DFT results

r²SCAN+rVV10 gives the ligand transfer F* + BCl3 → Cl* + BFCl2, which hands Cl to a top Si atom (originally bonded to 3 O and 1 F) on α-cristobalite SiO<sub>2</sub>(101) slab with a surface concentration of 4.9 F atoms per nm² (surface unit cell of 1.63 nm²) a length of the new Cl-Si bond in the product of 2.01 Å.